DFT results

Compound	Space group	Method	Result
NH4Te2·NH3	P1, triclinic	r²SCAN+rVV10	reflectance (450 nm) 26 %; reflectance (550 nm) 21 %; reflectance (633 nm) 15 %; reflectance (650 nm) 14 %
C10H17O2PS	C2, monoclinic	r²SCAN + spin-orbit coupling	valence spin splitting 6 meV; conduction spin splitting 0.00 meV
Ag5CuF8	Cm, monoclinic	r²SCAN+U	mean Bader basin volume (Ag) 16.9 Å³; mean Bader basin volume (Cu) 9.7 Å³; mean Bader basin volume (F) 12.2 Å³
kappa-AsHf9Mo4	-	r2SCAN	states at the Fermi level 0.53 per eV per atom
Ra2OsO6	Fm-3m	r2SCAN	nearest neighbours (Os–O) 1.85 Å; nearest neighbours (Ra–O) 2.98 Å
CoGaY2	Amm2, orthorhombic	r2SCAN	bulk modulus 63 GPa
AlHf10NbSb4	I422, tetragonal	r2SCAN	resistivity times mean free path along worst axis 31.8 ×10⁻¹⁶ Ω m²
Br2CeLaO2	P4mm, tetragonal	r²SCAN+rVV10	volume 20.9 Å³/atom
BrFIU	R3m, rhombohedral	r²SCAN+rVV10	quadrupole coupling size (Br) 16.9 MHz; highest NQR line (Br) 8.51 MHz; field gradient Vzz (F) -5.23 ×10²¹ V/m²; field gradient's asymmetry (F) 0.02
ordered Zr3In0.75Ga0.25	P4/mmm, tetragonal	r2SCAN	interband ε2 (3 eV) 15; interband ε2 (5 eV) 5.3
Au3Ba3In	C2/m, monoclinic	r2SCAN	mean Bader charge (Ba) 1.22 e; mean Bader charge (Au) -1.20 e; mean Bader charge (In) -0.05 e
AgAsSr	I4_1md, tetragonal	r²SCAN+rVV10	formation energy -0.85 eV/atom
O6ScSr2W	R-3, rhombohedral	r²SCAN+U	quadrupole coupling size (O) 1.13 MHz; highest NQR line (O) 0.323 MHz
In4SbTe3	I4/mmm, tetragonal	r²SCAN+rVV10	states at the Fermi level per eV per atom of its element (In 5s) 0.22; states at the Fermi level per eV per atom of its element (In 5p) 0.16; states at the Fermi level per eV per atom of its element (Sb 5s) 0.024; states at the Fermi level per eV per atom of its element (Sb 5p) 0.25; states at the Fermi level per eV per atom of its element (Te 5s) 0.019; states at the Fermi level per eV per atom of its element (Te 5p) 0.24
Sr3RhTiO7	I4mm	r2SCAN	electrons per atom (filled shells, Rh 4d) 6.9; band centre from the Fermi level (filled shells, Rh 4d) -3.92 eV; electrons per atom (filled shells, Ti 3d) 2.0; band centre from the Fermi level (filled shells, Ti 3d) -4.14 eV; electrons per atom (filled shells, O 2p) 5.1; band centre from the Fermi level (filled shells, O 2p) -3.17 eV
Al2LaNi	Cmcm, orthorhombic	r2SCAN	width of hyperbolic range 0.00 eV; mean interband ε2 from 800 to 2500 nm 31